Simulation summary

According to r2SCAN+U, Fr2UCl6 (P-3m1) has a mean electron mass of 16.00 electron masses.
According to r2SCAN+rVV10, Cu3SiTe4 (I-42m, #121) has an energy of formation of -0.12 eV per atom.
At the DFT (r2SCAN) level, SrPtGa2Si (Imm2, #44) shows an absorption of a small sphere in water (400 to 700 nm) of 14 μm²/μm³ and an absorption of a small sphere in water (700 to 1350 nm) of 6.7 μm²/μm³.
According to DFT (r2SCAN), MgFeRh (P4/nmm) has a bulk modulus of 95 GPa.